compound; symmetry; theory; density of states within about 0.4 eV of the Fermi level [states/eV per atom]
La6N4TeS; C2/m; hybrid DFT (HSE06); 0.196